Within r2SCAN, monoclinic CsKBi2Nb2WO12 (space group C2, No. 5) is found to have a net magnetic moment μ of 0.0 Bohr magnetons per atom.
Within r2SCAN, tetragonal Rh3GaTe (space group P4/nmm, No. 129) is found to have a net magnetic moment μ of 0.0 Bohr magnetons per atom.
orthorhombic BeNiAl4O8 (space group Cmc21, No. 36) was studied in r2SCAN+U, where its formation energy equals -3.0 eV atom⁻¹.
Within r2SCAN+rVV10, the tetragonal BaHgSe2(112) surface (space group I4/mcm, No. 140) is found to have a VBM depth below vacuum of 5.3 eV.
hexagonal CsTi9AlSn2Bi4 (space group P-6m2, No. 187) was studied in r2SCAN+rVV10, where its density equals 6.76 g/cm³, its decomposition energy (negative if stable) equals 64 meV per atom, its cohesive energy (E_coh) equals 4.21 eV atom⁻¹ and its Fermi-level density of states equals 0.59 per eV per atom.
Within DD-RSH-CAM with spin-orbit coupling, monoclinic ordered Cu3PSe2.5S1.5 (space group Pm, No. 6) is found to have a calculated energy gap of 1.7 eV.
the orthorhombic YCoGe2(001) surface (space group Cmcm, No. 63) (no spin) was studied in r2SCAN, where its surface formation energy equals 1.2 J m-2.
Within r2SCAN, BiAlO3 (space group Pmc21) is found to have a formation energy of -2.3 eV atom⁻¹.
tetragonal Ba4La2Fe3GaO12F2 (space group P4mm, No. 99) was studied in r2SCAN+U, where its volume per atom equals 14 Å³/atom.
Ru2O2F5 (space group P-1) was studied in r2SCAN, where its density equals 4.40 g/cm³, its decomposition energy (negative if stable) equals 52 meV per atom and its cohesive energy (E_coh) equals 4.15 eV atom⁻¹.
Within r2SCAN+rVV10, CsMgSc23Hf6Se32S16 (space group P2/m) is found to have a calculated minimum direct band gap of 1.00 eV.
rhombohedral CuNb3F18 (space group R-3, No. 148) was studied in r2SCAN+rVV10, where its volume per atom equals 13 Å³/atom.
tetragonal La2Hf2O5S2 (space group I4/mmm, No. 139) was studied in r2SCAN, where its calculated energy gap equals 2.7 eV.
Within r2SCAN+rVV10, trigonal Na2Li4Au3Sn3 (space group P3m1, No. 156) is found to have a formation energy of -0.4 eV atom⁻¹.
LaYO2F2 (space group R3m) was studied in an estimate of Ce³⁺'s light (r2SCAN+U ΔSCF and a learned potential's force constants, scaled to measurement), where its estimated E_em (Ce³⁺, 5d→4f) equals 3.18 eV.
Rb8OsMo7Sb8O48 (space group Cm) was studied in HSEsol, where its volume per atom equals 15 Å³/atom.